Computed values

monoclinic hafnium dioxide (space group #14), defect pair of a hydrogen interstitial defect and a hydrogen interstitial defect (Hᵢ–Hᵢ), N↑ − N↓ equivalent to 1 μB at q = -1 and 0 μB at q = -2, higher-lying local minimum at q = -2 | hybrid DFT (HSE06) (remark: one charge is never the lowest (negative U); the pair isn't bound at some charges; one vibration describes it poorly; the host also self-traps holes; such values missed their lab check) | emission FWHM at 0 K for hole capture in charge state -2 0.47 eV
bare RuAl(110) surface, C atom (bonded to 3 F and C; one of 2 alike) of intact adsorbed hexafluoroacetylacetone (enol), areal coverage of 1.00 per square nanometer | r²SCAN ΔSCF on r²SCAN+rVV10 geometries (remark: its lab check passed, but had no case like this) | Fermi-referenced C 1s XPS binding energy calibrated to a single measured peak 291.54 eV
4H-carborundum, fluorine atom occupying a carbon lattice site (F_C), 4H, hexagonal carbon site, +3 charge state, defect density 1e20 cm⁻³, electron-phonon scattering neglected, isotropic average | r²SCAN + T-matrix and Boltzmann transport (remark: this method missed its lab check on dopants that give free carriers; the defect's scattering is probably a little low; rough, as a distortion around the defect is nearly unstable) | κL (300 K, boundary MFP 20 nm) 25.5 W/m-K | κL (300 K, boundary MFP 100 nm) 55.1 W/m-K | κL (300 K, boundary MFP 1000 nm) 93.6 W/m-K
amorphous phase of InGaZnO₄ (3 K/ps quench), Zn atom (bonded to 4 O at 1.88 to 2.23 Å), melt-quench model no. 8, without defects | LAK on r²SCAN geometries (remark: such values missed their lab check; a learned potential made the glass) | C_Q (e²qQ/h) of ⁶⁷Zn 31.5 MHz
hydrogen transfer from adsorbed SiHBr₂ to the Si-terminated (10-11) surface of hexagonal MoSi₂ to form adsorbed SiBr₂ | harmonic transition-state theory on optB88-vdW//rev-vdW-DF2 (remark: the same calculation in rev-vdW-DF2 missed its lab check on barriers; the surface itself rearranges; no saddle, as the path falls straight to the products) | log10 of the forward rate coefficient in s⁻¹ at 200 °C 13.0 | log10 of the forward rate coefficient in s⁻¹ at 300 °C 13.0 | log10 of the forward rate coefficient in s⁻¹ at 400 °C 12.9
gas-phase ion-pair formation e⁻ + SiMeBr3 → SiMeBr2⁺ + Br⁻ + e⁻ | PBE0-D3(BJ)//ωB97X-D3(BJ) (remark: not checked against measurements) | thermochemical threshold at 0 K 7.82 eV
single Mo adatom on the Cu(111) surface whose outermost layer is one-quarter In | RPBE (remark: the same calculation in r2SCAN+rVV10 missed its lab check on metal adatoms; functionals disagree on its spin; the added element's arrangement is assumed) | energy change on adsorbing an isolated atom on the surface (negative if bound) -2.384 eV
bond cleavage in NH₂NH* yielding NH₂N* and H* on the Mo/N-terminated (001) facet of β-phase Mo₂N | harmonic transition-state theory on RPBE//rev-vdW-DF2 | log10 of the forward rate coefficient in s⁻¹ at 200 °C 0.7 | log10 of the forward rate coefficient in s⁻¹ at 300 °C 2.9 | log10 of the forward rate coefficient in s⁻¹ at 400 °C 4.4 | log₁₀(k_−1/s⁻¹), reverse step, per site with θ = 1 for each reacting adsorbate, T = 300 °C 0.8
bare Mo(110), reaction MoO2Cl2 → MoO2Cl* + Cl* at a full inhibitor layer of butylamine (bound by BuNH2 → C4H10N* + ½ H2; 5.9 per nm²), 1.54 nm² cell, gas at 10 Pa | transition-state theory on optB88-vdW//r²SCAN+rVV10 (remark: not checked against measurements; from a constrained structure, not a true saddle; the inhibitors move aside, over an unknown barrier; the rate leaves out the wait in a deeper state, so may be far too fast; the top may be a constrained point on the way into the layer; with estimated vibrations) | lg(k_rev/s⁻¹), T = 400 °C -15.0 | base-10 logarithm of the reactive sticking coefficient, 400 °C -16.9
the gas-phase ion-pair formation e⁻ + Ga(dmae) → Ga⁺ + dmae⁻ + e⁻, dmae: 2-dimethylaminoethoxo | r²SCAN-D4//ωB97X-D3(BJ) (remark: not checked against measurements) | thermochemical threshold at 0 K 8.82 eV
polar orthorhombic (Pca21) Hf0.5Zr0.5O2 with Cd on 6.25% of the cation sites and compensating vacancies on 3.12% of the O sites, stress-free, one quasi-random Hf15Zr15Cd2O62 cell, single domain, axis 1 the long one and 3 along the polarization as counted from fluorite | r²SCAN+rVV10 (remark: not checked against measurements) | 33 component of the piezoelectric strain tensor d -1.7 pm/V | 31 component of the piezoelectric strain tensor d -1.1 pm/V | 32 component of the piezoelectric strain tensor d -3.1 pm/V | 15 component of the piezoelectric strain tensor d -1.2 pm/V | 24 component of the piezoelectric strain tensor d 7.2 pm/V | film piezoelectric modulus d33,f under substrate clamping, along c -3.16 pm/V
a-SiO₂ surface with OH coverage of 4.1 nm⁻², etch step (*O)2SiF2 + HCl(g) + NH3(g) → (*O)SiClF2 + *OH + NH3(g) (HCl breaking the Si-O back bond, with NH3 as the proton's relay; once the site has reacted with 1 HF), 1.45 nm² slab cell, reaction at the Si with starting bonds of 1.57 and 1.58 Å to F and 1.60 and 1.61 Å to O, of which the 1.61 Å one is cleaved | r²SCAN+rVV10 (remark: one patch of a glass that a learned potential made; one site of one small amorphous model; the surface is metastable, as it has a lower form) | change in supercell dipole along the outward surface normal, from the pre-reaction surface to the post-reaction surface free of gaseous products -0.08 e Å
scission of a free C₂H₂ molecule yielding two separate CH fragments, parent molecule: acetylene | PBE0-D3(BJ)//ωB97X-D3(BJ) (remark: not checked against measurements) | bond dissociation energy at 0 K 9.95 eV
Cu2O(100) with 5.6 bridging OH per nm² (a model of copper's native oxide), reaction O-H* + Ru(tmm)(CO)3 → O-Ru(CO)3(tmm·H)* (Ru(tmm)(CO)3 = tricarbonyl(trimethylenemethane)ruthenium) at a full inhibitor layer of acetylacetone (enol) (bound by Hacac + OH* → C5H7O2* + H2O; 2.8 per nm²), 1.43 nm² cell | r²SCAN+rVV10 (remark: not checked against measurements; a higher saddle may lie on the way; from a constrained structure, not a true saddle; the true top may be higher) | transition-state energy referenced to the reactants at infinite separation 2.31 eV | surface reaction barrier starting from the adsorbed state 2.73 eV | transition-state energy difference between the inhibited and uninhibited surfaces (inhibited − uninhibited, each at its best site) 2.12 eV
amorphous indium gallium zinc oxide with an atomic ratio of In:Ga:Zn = 2:2:1, O atom (bonded to 2 In and 1 Zn; 3.69 Å from the defect) at interstitial H (charge +1; as a hydroxyl; nearest metals Zn at 2.4 Å, Zn at 2.4 Å, In at 2.7 Å, In at 3.4 Å and Ga at 3.5 Å) | DFT (r2SCAN) (remark: such values missed their lab check; a learned potential made the glass) | ¹⁷O quadrupole coupling constant (C_Q) 6.24 MHz | electric-field-gradient (EFG) asymmetry η 0.30
adsorbed CO on Ru(0001) with preadsorbed O at 5.9 atoms/nm², slab cell with a surface area of 1.02 nm² | r²SCAN+rVV10//rev-vdW-DF2 (remark: the same calculation in rev-vdW-DF2 missed its lab check on clean surfaces) | adsorption energy (negative values indicate binding) -2.08 eV | ΔE_ads relative to the clean surface (positive = weaker adsorption) 0.14 eV
an O vacancy near the interface of amorphous Al2O3 on amorphous InGaZn4O7, 5.1 Å into the amorphous Al2O3 from interface 2, at a site bonded to 3 Al | TASK (remark: one site in one model; one charge is only metastable; the same calculation in HSE06 missed its lab check) | Et − Ev (+1/0), a-InGaZn₄O₇ 2.85 eV
elemental silicon (space group #227), substitutional Hf solute on the Si site at a coherent (111) twin boundary, charge state 0, relative to its bulk site | r²SCAN (VASP) (remark: not checked against measurements; a lower structure may be missing) | relative energy of the site with local hexagonal stacking at a distance of 1.2 Å from the middle of the fault -0.047 eV | site energy ΔE in a cubic (ABC) stacking environment, 2.0 Å from the central plane of the planar defect -0.431 eV | site energy ΔE in a cubic (ABC) stacking environment, 4.3 Å from the central plane of the planar defect 0.010 eV | site energy ΔE in a cubic (ABC) stacking environment, 5.1 Å from the central plane of the planar defect 0.014 eV | site energy ΔE in a cubic (ABC) stacking environment, 7.5 Å from the central plane of the planar defect 0.002 eV
amorphous ternary oxide containing indium and gallium in a mole ratio of 1 to 5, O atom (bonded to 3 Ga; 2.71 Å from the defect) at an O vacancy holding one H (charge -1; as H on metal; the missing O was bonded to 3 Ga; nearest metals Ga at 1.8 Å, Ga at 1.9 Å, Ga at 2.2 Å, Ga at 3.3 Å and Ga at 3.9 Å) | DFT (r2SCAN) (remark: not checked against measurements; a learned potential made the glass; metals trap two of the electrons, and in HSE06 such forms are almost never as stable as charge +1; without the cell's charged background, about 0.2 eV higher per unit of positive charge; with the core hole its sign may differ) | initial-state ΔBE(O 1s) vs. the O mean in the defect-free film -0.10 eV | initial-state ΔBE(O 1s) vs. the same atom without the defect 0.11 eV
brookite TiO2 with 4 Si for Ti in 8 formula units, one quasi-random cell, stress-free | r²SCAN+rVV10 (remark: this method missed its lab check; these methods wrongly put other TiO2 phases below rutile; the brookite cell's phonons weren't tested) | energy difference ΔE relative to the rutile structure 13.1 meV per formula unit
the third transition state in the aqueous cleavage of the Si-O bond of Si(OH)2F-OSi(OH)3 (a cluster model of SiO2) by HF with acetic acid, 3 further explicit waters, etchant at 1 mol/L, its parts already together, associative path; at this point: Si-O breaks | ωB97M-V/SMD//B3LYP-D4 | Wiberg bond order between the central Si and the leaving O 0.23 | intrinsic atomic orbital partial charge on the central silicon atom 2.00 e | intrinsic atomic orbital (IAO) charge of the departing oxygen -0.86 e
Si adatom on the Si/Ti-terminated (010) surface of FeB-type TiSi, without surface reconstruction | DFT-PBEsol (remark: not checked against measurements; this ideal face wouldn't be stable in equilibrium) | effective formation energy with chemical potentials set by the stoichiometric bulk crystal at 300 °C -0.40 eV
reaction AlH(iPr-amd)* → Al(iPr-amd)* + H* on Al/Co-terminated CoAl(110), iPr-amd: N,N'-diisopropylacetamidinate | optB88-vdW//rev-vdW-DF2 (remark: the same calculation in rev-vdW-DF2 missed its lab check; the program warned about an electronic state) | intrinsic activation energy of the surface step, from the adsorbed reactant 0.07 eV
TiN(111), with a full layer of NH in the places of the next N, reaction N-H* + MoO2Cl2 → N-MoO2Cl* + HCl (first ligand exchange), in-plane supercell area 0.93 nm² | transition-state theory on rev-vdW-DF2//r²SCAN+rVV10 (remark: r2SCAN+rVV10 missed its lab check on barriers; a lower path may exist; other bonds change too; the path was followed in a higher electronic state) | log10 of the surface reaction rate constant in s⁻¹, starting from the adsorbed state, at 400 °C 3.8
amorphous indium gallium zinc oxide with an atomic ratio of In:Ga:Zn = 2:1:1, O atom (bonded to 2 In and 2 Zn; 2.78 Å from the defect) at an O vacancy (charge +2; the missing O was bonded to 3 In; nearest metals In at 2.2 Å, In at 2.5 Å, Ga at 2.7 Å, Zn at 2.7 Å and Zn at 2.8 Å) | LAK on r²SCAN geometries (remark: such values missed their lab check; a learned potential made the glass; includes a lasting rearrangement of the glass) | ¹⁷O quadrupole coupling constant (C_Q) -2.79 MHz
InP (space group F-43m), Tl on In's site at the coherent twin boundary on (111), a rotation twin, charge 0 | r²SCAN (VASP) | V_rel (far from the fault) 2.1 Å3
Si at the Rh(111)/β-Si₃N₄(0001) coincidence interface, solute replacing the most compressed Rh atom, one per 1.56 nm², 25:3 surface-cell coincidence, 30° rotation, strain on Si₃N₄ 2% and 2% | DFT (r2SCAN) (remark: not checked against measurements; an idealized interface, with no sites tried inside the Si3N4) | solute segregation energy, referenced to a substitutional site in bulk Rh (negative values favour segregation) -0.10 eV
N_O with added H near the a-HfO₂/a-InGaZn₄O₇ interface, distance from interface 1 into the amorphous InGaZn₄O₇: 0.5 Å | DFT (r2SCAN) (remark: one site in one model; the passivant doesn't stay bonded at the defect; a nearby site is lower; a lower state of another sort isn't counted; includes a wider rearrangement of the stack; its depth differs with its charge; not checked against measurements) | binding energy of H relative to a free H atom (positive if bound), Fermi level at the VBM of amorphous InGaZn₄O₇ 6.26 eV
electron-attachment-induced cleavage of vapor-phase LaOBr into neutral LaBr and the atomic oxygen anion | ωB97M-V//ωB97X-D3(BJ) (remark: not checked against measurements; a ground state's spin is unsure; spin-contaminated) | thermochemical threshold at 0 K 6.20 eV
first transition state in the aqueous cleavage of the Si-Si bond of SiH(SiH3)2-SiH3 (a cluster model of silicon) by water (helped by F⁻), 3 further explicit waters, etchant at 1 mol/L, associative path; at this point: Si-O forms and 2 H transfers | ωB97M-V/SMD//B3LYP-D4 | Wiberg bond index of the Si–Si bond to the leaving group 0.99 | intrinsic atomic orbital partial charge on the central silicon atom 0.13 e | intrinsic atomic orbital (IAO) charge of the departing silicon 0.40 e | Wiberg bond order of the Si–O bond being formed 0.19
ScAl (space group #221), Sc-rich by 0.2 at.% | PBEsol + dilute-defect thermodynamics (remark: the same calculation in r2SCAN missed its lab check on diffusion in compounds; a lower path may exist) | apparent activation energy for interstitial-mediated diffusion at 300 °C, Sc interstitial, formation plus migration 4.46 eV
C₂H₅(ads) → CH₃CH(ads) + H(ads) on CoSi(100) with mixed Co/Si termination | optB88-vdW//rev-vdW-DF2 (remark: the same calculation in rev-vdW-DF2 missed its lab check) | intrinsic activation energy of the surface step, from the adsorbed reactant 0.50 eV